Simulation summary

formula & system & functional & clamped static relative permittivity perpendicular to the c axis & ε$_∥$(0) for E ∥ c at fixed strain \\
\hline
wurtzite AlN with 16.7% Y on the cation sublattice, the Y atoms filling neighboring basal planes in turn & no external stress, supercell composition Al$_{40}$Y$_8$N$_{48}$ & DFT (PBEsol) & 10.14 & 10.82 \\